When the Si_Sb defect in trigonal ordered GaAs0.5Sb0.5 (P3m1, no. 156) (1 of 9 replaced) is calculated with PBE+D3(BJ) (remark: doubtful: it includes the strain energy of another functional's geometry), the substitution energy is 0.52 eV.
We ran DFT-PBEsol on monoclinic As2 Ga1 In3 Sb2 (Cm, no. 8) and found that its average volume per atom is 29.7 Å^3/atom.